{"compound": "amorphous GeSe", "system": "reaction Ge-Se + HCl → Ge-Cl + H-Se of one molecule with one Ge-Se bond, at one 2.43 Å bond picked as typical, with the attacked Ge bonded to 2 Se and 1 Ge, and the leaving Se to 2 Ge at an angle of 104° to the bond, with the molecule beside it, before it reacts", "method": "r²SCAN+rVV10", "remark": "a learned potential made the glass", "q_Bader(attacked Ge) [e]": 0.55, "AIM charge on the departing selenium atom [e]": -0.70, "partial charge (Bader) on the molecule's Cl [e]": -0.41, "transferred-H Bader charge [e]": 0.32}
{"compound": "GeS2 glass", "system": "reaction Ge-S + H2S → Ge-SH + H-S of one molecule with one Ge-S bond, one 2.14 Å bond in a 100° Ge–S–Ge bridge, selected for low TS energy, attacked Ge center bearing 3 S, leaving S shared by 2 Ge, evaluated prior to the molecule's arrival", "method": "r²SCAN+rVV10", "remark": "a learned potential made the glass", "q_Bader(attacked Ge) [e]": 1.31, "AIM charge on the departing sulfur atom [e]": -0.66}